Computed values

According to DFT-HSE06, BaCuAgVS4 (C2) (remark: doubtful: the cell and its end members may not have kept one structure) has a mixing energy relative to BaAg2VS4 and BaCu2VS4 in the I222 structure of 1.291 meV atom⁻¹.